DFT results

Within PBE, the YCoC<sub>2</sub> (010) surface (space group Amm2) (4.5 Å film) is found to have a surface energy of 2.20 J/m².
A sheet of TeSeO6 (space group C2) (1 layer) was studied in PBE+D3(BJ), where its ionization potential equals 9.13 eV.
ZrVSe2Te2 (space group Pm) was studied in PBE+D3(BJ), where its mean spacing of the layers equals 6.249 Å.
the ordered In<sub>0.25</sub>Al<sub>0.75</sub>N (010) surface (space group Cm) (4.8 Å film) was studied in PBEsol, where its ionization potential equals 5.30 eV.
A 2D form of WMo<sub>2</sub>S<sub>4</sub>Se<sub>2</sub> was studied in HSE06, where its electron affinity equals 3.72 eV.
CdPbO<sub>2</sub> (space group P4mm) was studied in rev-vdW-DF2, where its volume equals 17.8 Å³ per atom.
GaAl<sub>2</sub>P<sub>3</sub> (space group Imm2) was studied in PW91, where its energy of formation equals -0.60 eV per atom.
Within PBEsol, Hg substituting for Zn (site 3 of 3) in Mg3Zn3S5Se (space group P3m1) (1 in 9) is found to have a lattice constant a of 3.939 Å, a lattice constant c of 19.38 Å, a mean distance from the doped site to its 4 nearest neighbours of 2.587 Å and a change in volume per atom of 1.461 %.
Within PBEsol, the (110) surface of CsCl-type LiPd (space group Pm-3m) (10.4 Å film) is found to have a density of states within about 0.2 eV of the Fermi level of 0.366 states/eV per atom.
the ordered PdSi<sub>0.5</sub>Ge<sub>0.5</sub> (010) surface (space group Pmc2<sub>1</sub>) (12.3 Å film) was studied in BLYP, where its work function equals 3.90 eV.
Within PBEsol, Ga6P2NAs3 (space group P31m) (remark: doubtful: it includes the strain energy of another functional's geometry) is found to have an energy of mixing from Ga2PAs and Ga2NAs in the P3m1 structure of -25.91 meV/atom.
Br substituting for S (site 4 of 4) in Sn2S2SeTe (space group P1) (1 in 8) was studied in rVV10, where its substitution energy equals -0.64 eV.
The point defect Hf<sub>Sc</sub> in NaMg<sub>4</sub>Sc (space group F-43m) (1 in 4) was studied in PBEsol, where its substitution energy equals 1.26 eV.
The point defect Zr<sub>Y</sub> in YSeH (space group P-6m2) (under +0.5% of biaxial strain in the (0001) plane (on the ordered crystal's own axes), 1 in 8) was studied in TPSS (remark: doubtful), where its net spin moment of the cell equals 0.001 μB and its largest spin moment on one atom equals 0.000 μB.
Within PBE+U, MnCr<sub>2</sub>O<sub>4</sub> (space group F-43m) is found to have a largest spin moment on one atom of 4.561 μB.
Within PBE, the NiSi<sub>2</sub> (111) surface (space group Fm-3m) (9.3 Å film) (remark: doubtful: it includes the strain energy of another functional's geometry) is found to have a surface energy of 0.99 J/m².
the CsRbGa<sub>2</sub>S<sub>4</sub> (100) surface (space group C2) (14.1 Å film) was studied in PBE, where its electron affinity equals 2.29 eV.
Within PBE+D3(BJ), the cubic Ag<sub>2</sub>O (111) surface (8.1 Å film) is found to have an electron affinity of 4.48 eV.
the 3R-CaSi<sub>2</sub> (10-11) surface (12.9 Å film) was studied in r2SCAN, where its density of states within about 0.2 eV of the Fermi level equals 0.387 states/eV per atom.
ordered PtGe<sub>0.5</sub>Si<sub>0.5</sub> (space group P2<sub>1</sub>/m) was studied in PBE, where its lattice constant a equals 5.733 Å, its lattice constant b equals 3.686 Å, its lattice constant c equals 6.114 Å and its β of the conventional cell equals 90.34 °.
Within LDA, the neutral point defect O<sub>i</sub> in CdBe<sub>4</sub>S<sub>3</sub>Se<sub>2</sub> (space group Cm) (30-atom cell, from the pure elements) (remark: doubtful: it includes the strain energy of another functional's geometry) is found to have a defect formation energy of -1.42 eV.
Na<sub>12</sub>Au<sub>2</sub>CuAgO<sub>8</sub> (space group Amm2) was studied in MACE-MPA-0 (machine-learned potential), where its bulk modulus equals 37 GPa.
MoCrSi<sub>2</sub> (space group P2<sub>1</sub>) was studied in PBEsol, where its volume equals 13.1 Å³ per atom.
Within WC, Au<sub>3</sub>Cd (space group Pm-3m) is found to have a density of states within about 0.2 eV of the Fermi level of 0.324 states/eV per atom.
CsRbPtCl<sub>6</sub> (space group F-43m) was studied in PBE, where its longitudinal speed of sound in a polycrystal equals 2.150 km/s, its transverse speed of sound in a polycrystal equals 1.205 km/s and its elastic Debye temperature equals 126.7 K.
Within PBEsol, a thin film exposing the (11-20) face of CaPbTe<sub>2</sub> (about 9 Å thick ({110} on the underlying cubic axes), with Se for the outermost Te) is found to have an electron affinity of 3.13 eV.
NiCu<sub>4</sub> (space group C2/m) was studied in EAM (force field), where its bulk modulus equals 147 GPa.
La2O2Se (space group P-3m1) was studied in PBEsol, where its computed smallest direct gap equals 2.487 eV.
BiSbSe3 (space group Pnma) was studied in MACE-MPA-0 (machine-learned potential), where its volume equals 30.2 Å³ per atom.
the In<sub>2</sub>GaN<sub>2</sub>As (010) surface (space group Imm2) (7.5 Å film) was studied in LDA, where its computed band gap equals 0.00 eV.
The neutral point defect Ti<sub>Se</sub> (site 7 of 7) in TiPt<sub>3</sub>SSe<sub>7</sub> (space group Pm) (24-atom cell) was studied in PBE+D3(BJ), where its mean outward shift of the defect site's first shell of neighbours equals 0.207 Å and its largest shift of a host atom equals 0.743 Å.
A 2D form of SbP<sub>2</sub> (space group P2<sub>1</sub>/m) (2 layers) was studied in PBE+D3(BJ), where its work function equals 4.14 eV.